Computed values

Calculations on the gas-phase reaction Al(C2H5)3 → AlH(C2H5)2 + C2H4 with r2SCAN-D4//PBE0-D3(BJ) (remark: the same calculation in ωB97M-V missed its lab check on main-group barriers; the saddle lies below the separated products) yield an activation enthalpy at 298 K (one step) of 105.7 kJ/mol.

Calculations on the reaction C3H9OSi* + H* → C3H10OSi at a full inhibitor layer of (diethylamino)trimethylsilane (bound by SiMe3(NEt2) + H* → SiC3H9* + C4H11N; 2.5 per nm²) on amorphous HfO2 with 6.7 OH per nm² (1.19 nm² cell) with optB88-vdW//r2SCAN+rVV10 (remark: r2SCAN+rVV10 missed its lab check on layers' densities and losses; one patch of a glass that a learned potential made) yield an activation barrier of 1.19 eV, a reaction energy (to the adsorbed products) of 1.02 eV, a reaction energy (to the separated products) of 2.05 eV and a desorption energy of the gaseous product of 1.04 eV.